First-principles data

(101)-oriented α-terbium(III) sulfide surface / r2SCAN meta-GGA / specific surface energy 0.65 J/m^2
monoclinic BiO(AsO$_4$) [C2/c] / r2SCAN+rVV10 / formation energy -1.06 eV/atom
Pb4Ho3LuO14 [R-3m] / r2SCAN meta-GGA (remark: 4f moments left out) / magnetic moment 0.00 μB per atom
cubic BaLa$_2$O$_4$ [Fd-3m] / r2SCAN+rVV10 / density ρ 5.57 g cm⁻³ / energy relative to competing phases 46 meV/atom / E$_{coh}$ 6.60 eV/atom
(10-10)-oriented hexagonal Y$_6$MoSb$_2$ surface [P-62m] / r2SCAN meta-GGA / specific surface energy 0.87 J/m^2
tetragonal K$_2$SrAl$_4$Si$_4$ [I4/mmm] / r2SCAN+rVV10 / shear modulus μ 23 GPa / Young's modulus E 57 GPa
orthorhombic HgZn$_2$Be$_2$S$_5$ [Cmc2$_1$] / r2SCAN+rVV10 / density ρ 4.66 g cm⁻³ / energy relative to competing phases 26 meV/atom / E$_{coh}$ 3.62 eV/atom
Ta2CSe [P-3m1] / r2SCAN meta-GGA / volume per atom 16.3 Å^3/atom